Task: estimate the HSE06 ΔSCF result for an N atom (bonded to 1 Al at 1.91 Å and 3 Ga at 1.95 to 2.11 Å; 3.1 Å from the defect's centre; 6.2 Å into the Al0.25Ga0.75N from the interface at the N face (000-1) of Al0.25Ga0.75N) at an N vacancy (charge -1; 6.1 Å into the Al0.25Ga0.75N from the interface at the N face (000-1) of Al0.25Ga0.75N) in a stack of (0001) Al₀.₂₅Ga₀.₇₅N capped with Al₂O₃ (remark: atoms' shifts narrowly missed their lab check; one small model of the interface; the glass has partly ordered).
Answer: N 1s binding energy shift referenced to the average in the interior of defect-free Al₀.₂₅Ga₀.₇₅N -0.45 eV

Q: What does PBEsol ΔSCF on r²SCAN+rVV10 geometries give for an N atom (in N2; bonded to N) of reacted N2O (split into N2 (on Rh) and O (on Rh)) on bare (111)-oriented rhodium surface (coverage 1.01 per nm²) (remark: not checked against measurements; other products may be lower)?
A: The core-level N 1s binding-energy shift (relative to N bonded to N and O in gaseous N2O, after adding the adsorbate-free surface's work function) is -8.17 eV.

Task: estimate the PBEsol ΔSCF on r²SCAN+rVV10 geometries result for an N atom (in C6H19GaHfN3O2; bonded to 2 C and Hf; one of 3 alike) of the adsorbed product of the step Ga-O-H* + Hf(NMe2)4 → Ga-O-Hf(NMe2)3* + HNMe2 (earlier: GaMe3 binds at O-H and loses Me as CH4, then H2O replaces the grafted group's Me with OH, releasing CH4 (twice)) on α-cristobalite SiO₂(101) surface with 4.9 single silanol groups per nm² (coverage 0.61 per nm²) (remark: not checked against measurements; the product may have lower forms).
Answer: N 1s BE shift from N attached to 2 C and one Hf in TDMAHf vapor 0.32 eV

Task: estimate the HSE06 ΔSCF on r²SCAN+rVV10 geometries result for an N atom (bonded to 2 C and Ta; one of 5 alike) of intact adsorbed Ta(NMe2)5 on hydroxylated (1̄11) surface of monoclinic HfO₂ with 2.3 terminal and 2.3 bridging OH groups per nm² (coverage 0.76 per nm²) (remark: not checked against measurements; at best metastable, as a reacted form is lower).
Answer: core-level N 1s binding-energy shift (relative to N bonded to 2 C and Ta in gaseous Ta(NMe2)5, 1.45, 1.45 and 2.04 Å from its heavy neighbours) -0.70 eV

Q: What does r²SCAN ΔSCF on r²SCAN+rVV10 geometries give for an N atom (bonded to 2 C and Sn) of intact adsorbed Sn(NMe2)4 on bare a-InGaZnO₄ surface (coverage 0.86 per nm²) (remark: not checked against measurements; one small patch, and a learned potential made the glass)?
A: The N 1s BE shift vs. N bonded to 2 C and Sn in Sn(NMe2)4(g) is 0.25 eV, the N 1s core-level shift in the initial-state approximation, referenced to N bonded to 2 C and Sn in gaseous tetrakis(dimethylamino)tin is 1.17 eV and the final-state (screening) part of the N 1s shift (relative to N bonded to 2 C and Sn in gaseous Sn(NMe2)4) is -0.92 eV.

Task: estimate the HSE06 ΔSCF on r²SCAN geometries result for a Hᵢ-C_N pair in sinoite (disilicon dinitride oxide) (charge 0, atom: N with 3 Si at 1.73 to 1.74 Å, 2.7 Å from the defect) (remark: such values missed their lab check).
Answer: N 1s core-level shift (CLS) referenced to the ideal bulk crystal 0.15 eV

Task: estimate the HSE06 ΔSCF on r²SCAN+rVV10 geometries result for an N atom (in C6H18HfN3; bonded to 2 C and Hf) of the adsorbed product of the step Hf(NMe2)4 → Hf(NMe2)3* + NMe2* on pristine (101̄0)-oriented slab of wurtzite-phase ZnO (coverage 0.75 per nm²) (remark: not checked against measurements; the product may have lower forms).
Answer: N 1s BE shift from N attached to 2 C and one Hf in TDMAHf vapor -0.11 eV

Q: What does PBEsol ΔSCF on r²SCAN+rVV10 geometries give for an N atom (in C8H24N4Ta; bonded to 2 C and Ta; N-C 1.45 to 1.46 Å, N-Ta 2.01 Å) of reacted Ta(NMe2)5 (split into C8H24N4Ta (on Al and Ru), C2H5N (on Al and Ru) and H (on Ru)) on pristine RuAl(110) (coverage 1.00 per nm²) (remark: not checked against measurements; other products may be lower)?
A: The ΔE_B(N 1s) relative to the site-averaged E_B of N bound to 2 C and Ta in PDMAT vapor, after adding the adsorbate-free surface's work function is 0.31 eV.

Task: estimate the RPBE ΔSCF on r²SCAN+rVV10 geometries result for an N atom (in C5H9N2, which has no bond to the surface; bonded to 3 C; one of 2 alike) of reacted 1,3-dimethylimidazol-2-ylidene (turned into C5H9N2 (with H from the slab, with no bond to the surface)) on TiN(111) covered by 2/3 ML O + 1/3 ML OH, both on the N sites that continue the bulk lattice (coverage 1.08 per nm²) (remark: not checked against measurements; an idealized termination; other products may be lower; the hole is probably overscreened in this small cell; a charge-transfer final state, so the main line may lie higher).
Answer: core-level N 1s binding-energy shift (relative to N bonded to 3 C in gaseous IMe, after adding the adsorbate-free surface's work function) -0.57 eV

Q: What does r²SCAN ΔSCF give for the Nᵢ defect in β-gallia (charge -1, on the O site with 3 Ga at 1.84 to 1.94 Å, atom: N with 1 O at 1.44 Å and 3 Ga at 1.91 to 1.99 Å, part of the defect) (remark: such values missed their lab check)?
A: The N 1s binding energy minus that of nitrogen substituting for oxygen in charge state -1 is 2.44 eV, the N 1s BE shift due to initial-state effects, relative to the N-on-O defect at q = -1 is 2.26 eV and the N 1s XPS shift due to final-state effects (referenced to nitrogen substituting for oxygen in the -1 charge state) is 0.18 eV.

Task: estimate the HSE06 ΔSCF on r²SCAN geometries result for a P_Si-Ge_Si pair in beta-trisilicon tetranitride (charge -1, atom: N with 1 Si at 1.73 Å, 1 P at 1.74 Å and 1 Ge at 1.83 Å, 1.7 Å from the defect) (remark: such values missed their lab check).
Answer: N 1s binding energy shift with respect to the corresponding site in the pristine bulk -0.46 eV and N 1s binding energy minus its site-averaged value in the defect-free lattice -0.36 eV

Q: What does HSE06 ΔSCF on r²SCAN geometries give for an Oᵢ-N_Ge pair in germanium-I (at the measured lattice, charge -1, atom: N with 3 Ge at 1.90 to 1.95 Å, part of the defect) (remark: such values missed their lab check; one k-point can split like atoms by about 0.3 eV)?
A: The N 1s binding energy minus that of nitrogen substituting for germanium in charge state -1 is -0.09 eV.

Task: estimate the r²SCAN ΔSCF result for the Nᵢ defect in wurtzite aluminium nitride in P6₃mc, No. 186 (charge -1, atom: N with 1 N at 1.51 Å and 4 Al at 1.75 to 2.03 Å, part of the defect) (remark: such values missed their lab check).
Answer: N 1s core-level shift (CLS) referenced to the ideal bulk crystal -0.48 eV, initial-state N 1s binding-energy shift with respect to the pristine crystal -0.58 eV and screening contribution to the N 1s binding-energy shift with respect to the pristine crystal 0.10 eV

Task: estimate the PBEsol ΔSCF on r²SCAN+rVV10 geometries result for an N atom (bonded to H and 2 C, and to Si of the surface) of intact adsorbed HNMe2 on (111)-oriented CoSi₂ with a bare surface ending in the atomic planes Si, Co, Si (coverage 0.91 per nm²) (remark: not checked against measurements).
Answer: core-level N 1s binding-energy shift (relative to N bonded to H and 2 C in gaseous HNMe2, after adding the adsorbate-free surface's work function) 1.05 eV

Task: estimate the PBEsol ΔSCF on r²SCAN+rVV10 geometries result for an N atom (in C6H18HfN3; bonded to 2 C and Hf, and to In of the surface) of the adsorbed product of the step Hf(NMe2)4 → Hf(NMe2)3* + NMe2* on pristine InP(110) (coverage 0.68 per nm²) (remark: not checked against measurements; the product may have lower forms).
Answer: N 1s BE shift from N attached to 2 C and one Hf in TDMAHf vapor 0.59 eV

Task: estimate the PBEsol ΔSCF on r²SCAN geometries result for the Fᵢ defect in wurtzite gallium mononitride (charge +1, atom: N with 1 F at 1.52 Å and 3 Ga at 1.96 to 2.00 Å, 1.5 Å from the defect) (remark: such values missed their lab check; less sure, as charge may have moved towards the hole).
Answer: N 1s core-level shift (CLS) referenced to the ideal bulk crystal 2.27 eV